DFT results

CdGeTeSe (space group P-6m2) by rev-vdW-DF2 => volume 34.7 Å³/atom
ordered Hf$_{0.25}$Ti$_{0.75}$ (space group P$\bar{6}$m2), fixed HfZr$_{3}$ cell by r2SCAN => calculated band gap 0.00 eV
CrNbS2O10 (space group P4), +2% uniaxial strain along [100] by PBEsol => largest atomic spin magnetic moment 2.480 μB, ΔE vs. the undeformed cell 2.807 meV/atom, uniaxial stress (+ tensile, − compressive) 4.533 GPa
ordered MnS$_{0.5}$Te$_{0.5}$ (space group Pm), -0.75% strain applied along the [100] axis by PBE (remark: doubtful: the gap is so narrow that the bands may be inverted) => hole effective mass (harmonic mean over directions) 0.750 m_e
Hf2SnGeO8 (space group C2/m) by PBEsol => mean distance between the tin site and the 8 closest atoms 2.233 Å
TiTaNb5N7 (space group I4mm), at 4 GPa by PBE => volume strain ε$_{V}$ -1.281 %
Ta$_{2}$HfC$_{2}$Si (space group P3m1) by PBE => heat of formation -0.60 eV/atom
Ga$_{2}$Cr$_{3}$Ta$_{3}$ (space group Pmm2) by PBE => volume 15.1 Å³/atom
AsP$_{2}$ (space group C2/m) by PBE+D3(BJ) => density of states N(E) averaged over approximately E$_{F}$ ± 0.4 eV 0.358 states/eV per atom, total energy with respect to the P21/m structure -71.98 meV/atom
AlBN$_{2}$ (space group P3m1), biaxially strained by -4.5% in the (0001) plane by PBE => unit-cell edge length a 2.731 Å, c 9.510 Å, ρ$_{calc}$ 3.557 g/cc, ⟨d$_{NN}$⟩ 1.642 Å, minimum distance from N to its nearest neighbors 1.523 Å, maximum first-shell bond length around nitrogen 1.899 Å
MnCdTe$_{2}$ (space group R3m), under an applied pressure of 1.5 GPa by PBEsol => largest atomic spin magnetic moment 4.234 μB, enthalpy difference with respect to the P3m1 structure -3.09 meV/atom
ordered In$_{0.5}$Ga$_{0.5}$S (space group Pmn2$_{1}$) by rSCAN => conduction-band effective mass 0.29 m_e
ordered SnS$_{0.5}$Se$_{0.5}$, two-dimensional (2D) nanosheet by MS2 => calculated min. direct gap 1.503 eV
Mo$_{2}$CsO$_{6}$ (space group Fd$\bar{3}$m) by PBE => unit-cell edge length a 10.39 Å, ρ$_{calc}$ 4.984 g/cc, ⟨d$_{NN}$⟩ 2.085 Å
ordered SnSe$_{0.25}$Te$_{0.75}$ (space group P4/mmm), fixed Ge$_{4}$SeTe$_{3}$ cell by LAK => density of states N(E) averaged over approximately E$_{F}$ ± 0.2 eV 0.171 states/eV per atom
ZnTh$_{2}$ (space group I4/mcm) by PET-OMat-S (machine-learned potential) => lowest zone-center optical phonon frequency (negative if imaginary) 44.19 1/cm